Simulation summary

| formula | space group | case | functional | remark | result |
|---|---|---|---|---|---|
| Ca4NiO6 | R-3c, No. 167 | - | HISS | - | calculated E_LUMO − E_HOMO 3.578 eV |
| FeTi2Si2 | C2/m, No. 12 | - | r²SCAN | doubtful: the average over energy may be far from the value at the Fermi level itself, and can even change the other way | DOS near E_F (about ±0.4 eV) 0.593 states/eV per atom |
| CsInVCl6 | P312 | neutral V interstitial, 27-atom cell, from the pure elements | SevenNet-0 (machine-learned potential) | not the ground state; doubtful | ΔE_f 0.22 eV |
| Ti7Fe5Co | Cm, No. 8 | - | EAM (force field) | - | G_Hill 57.40 GPa; aggregate Young's modulus Y (VRH) 152.3 GPa; largest normal-mode wavenumber at the simulation cell's Brillouin-zone center 385.1 cm-1; excess enthalpy over a mechanical mixture of R-3m Ti7Co6 and R-3m Ti7Fe6 -1.650 meV/atom; VRH Poisson's ratio 0.327; isotropic aggregate V_P 6.109 km/s |
| Hf3SnSe6Te2 | - | substitutional As impurity at the Te site (next to 3 Hf) in a sheet, 1 in 6 | r2SCAN+rVV10 | doubtful: it includes the strain energy of another functional's geometry | ΔE_sub 1.22 eV |
| Fr2AgGaF6 | Fm-3m, No. 225 | substitutional Pb impurity at the Ga site, 1 in 4 | HISS | doubtful | total spin magnetic moment of the cell 1 μ_B |
| (1 0 0)-oriented Nb2Cu surface | I4/mcm, No. 140 | 12.5 Å film | r²SCAN | - | E_surf 2.37 J/m2 |
| (10-10)-oriented Cd2HgO3 surface | R-3m, No. 166 | 4.9 Å film | r²SCAN | - | work function φ 5.01 eV |
| (0 0 1)-oriented CuZn2P2O8 surface | P-1, No. 2 | 12.3 Å film | r2SCAN+D3(BJ) | - | largest on-site spin moment 0.695 μ_B |
| (0 1 0)-oriented LaY4P5 surface | Immm, No. 71 | 11.4 Å film | GGA-PBEsol | - | calculated electronic band gap 0.00 eV |
| PdFe2Cu2Ni2 | P-1, No. 2 | - | GGA-PBEsol | - | DOS near E_F (about ±0.4 eV) 0.796 states/eV per atom; spin polarization near the Fermi level -52.26 %; largest on-site spin moment 2.728 μ_B; excess enthalpy over a mechanical mixture of P-1 PdCu4Ni2 and P-1 PdFe4Ni2 11.72 meV/atom |
| (11-20)-oriented RbLiSnCl6 surface | P312, No. 149 | 6.5 Å film | PBEsol+D3(BJ) | - | calculated electronic band gap 2.83 eV |